GGA-PBEsol gives MoMnF6 [R-3] a volume per atom of 14.3 Å³ per atom. r2SCAN+SOC predicts that AlWMo [Fmm2] has a volume per atom of 15.5 Å³ per atom. r²SCAN gives ZnHgMg2TeS3 [Cm] a volume per atom of 24.9 Å³ per atom. SG4 predicts that Zn2IrSr [R3m] has a volume per atom of 21.7 Å³ per atom. rMS-RPBEl gives AlIn3Sb4 [R3m] a volume per atom of 34.3 Å³ per atom. DFT-LDA gives ZnRhIrTa [I-4m2] (uniaxial strain ∥ [001]: -0.75%) a volume per atom of 14.2 Å³ per atom. GGA-PBEsol predicts that AlIn4As2Sb3 [Cm] has a volume per atom of 30.7 Å³ per atom. rVV10 predicts that Mo2WSe2Te4 [P3m1] (-2% (0001) biaxial strain) has a volume per atom of 24.6 Å³ per atom.